Simulation summary

- 2×1-reconstructed clean Si(001), reaction 2 Sb (top layer) → Sb2(g) + a dimer vacancy (desorption of a group V dimer) at the two atoms of one dimer (bare Sb and bare Sb), 2.36 nm² cell: r2SCAN+rVV10 (remark: not checked against measurements; its electronic state is in doubt) reaction energy with products at infinite separation 5.68 eV
- Mo(PF₃)₂* → Mo(PF₃)* + PF₃* on Si-terminated Mo₃Si(110): rev-vdW-DF2 (remark: this method puts whole depositions too far uphill) reaction energy with each species adsorbed separately 0.06 eV
- the reaction MoCl4* + H* → MoCl3* + HCl* on Mo(110): rev-vdW-DF2 (remark: this method puts whole depositions too far uphill) reaction energy with each species adsorbed separately 2.71 eV
- cleavage of fluorine from surface-bound SiF₃I, with SiF₂I and F both staying adsorbed, on C54-TiSi₂(111) terminated by silicon: RPBE//rev-vdW-DF2 (remark: not checked against measurements) reaction energy with each species adsorbed separately -0.18 eV